Simulation summary

Formula & Space group & Case & Theory & Remark & Surface energy [J/m²] \\
\hline
AgIn4 & I4/m & (100) surface, 10.3 Å film & DFT-PBEsol & - & 0.57 \\
In₂Ga₂STe₅ & Cm & (010) face, 6.2 Å film & DFT (r2SCAN) & doubtful: the cells may differ in a second way, such as a distortion that only some of them made, so their differences needn't come from the stated change & 0.33 \\
Li₃OsO₄ & C2/m & (010) face, 4.3 Å film & N12 & not the ground state; doubtful: it includes the strain energy of another functional's geometry & 1.40 \\
Hf₄NiGe & I422 & (100) face, 6.5 Å film & DFT-PBEsol & - & 2.30 \\
YScInN₃ & Pmmn & (010) face, 9.4 Å film & PET-OMat-S (machine-learned potential) & - & 0.81 \\
Ga3NPSb & Imm2 & (100) surface, 7.3 Å film & DFT (LDA) & - & 0.59 \\
Cs₂PbBrI₃ & Immm & (010) face, 9.3 Å film & DFT-PBEsol & - & 0.10 \\
TiV₄Cr & C2/m & (010) face, 6.2 Å film & r2SCAN+rVV10 & - & 2.82 \\